Computed values

With the study of adsorption in HSE06 (starting from r²SCAN's structures), we obtain for a (0 0 1)-oriented ordered Zr0.75Ti0.25O2 surface (I-42m) (remark: on one of two sides that nearly tie) a ΔE_F* (HSE06) of 1.49 eV.
Calculations on a (0001)-oriented SrZnHf2O6 surface (R-3) with the study of adsorption in HSE06 (starting from r²SCAN's structures) yield a ΔE_F* (HSE06) of 2.50 eV.